DFT results

According to r²SCAN, a substitutional Hf impurity at the Mo site in MAX-phase Mo2GaC (1-in-16 replacement) has a density of states within about 0.4 eV of the Fermi level of 0.555 states/eV per atom.
According to GAM, Zr6FeGa2 in P-62m has a density of states within about 0.4 eV of the Fermi level of 1.140 states/eV per atom.
At the SevenNet-0 (machine-learned potential) level, the Mg3MnO4(100) surface in I4/mmm (film thickness 6.4 Å) (remark: not the ground state) shows a surface energy of 0.72 J/m².
According to GGA-PBEsol, Zr4InBi in Cmmm has a volume of 22.3 Å³ per atom.